rev-vdW-DF2 run on dissociation of adsorbed Si3H8 into adsorbed SiH3SiHSiH3 and adsorbed H on the Si-terminated (011) surface of MnP-type RhSi (b < a < c setting) precovered with 10.1 F per nm², A = 1.58 nm² (remark: this method missed its lab check on clean surfaces' barriers; the surface itself rearranges; the layer rearranges into a lower form than its reference; the layer has a lower arrangement that the search missed; counts from the reactant's rearranged layer; the top may be too high, as its layer is in a higher form than the reactant's; may include a further rebuilding of the surface; DFT didn't follow the whole path) finished: activation energy from the adsorbed reactant = 0.16 eV
r²SCAN on r²SCAN+rVV10 geometries run on bare diamond(100), with symmetric dimers (2×1), intact adsorbed HfCl4, coverage 0.99 per nm² (remark: a lower magnetic state wasn't used) finished: adsorbate-induced vacuum level shift relative to the adsorbate-free surface = 0.31 eV